LiGd4H3Br8 (space group Pm) was studied in DFT-r2SCAN, where its magnetic moment per atom equals 0.00 μB per atom.